Computed values

KIF2 (space group P63/mmc) by LDA+SOC → lowest optical phonon at the zone centre (negative if imaginary) -39.63 cm⁻¹
BaSeI (space group Immm), on the lattice of BaTeI by DFT-r2SCAN → computed band gap 2.32 eV
In2GaBi3 (space group Cm, no. 8) by DFT-PBEsol → volume 27.9 Å³ per atom
Al3P2As (space group I-4m2, no. 119) by DFT-HSE06 → computed smallest direct gap 2.623 eV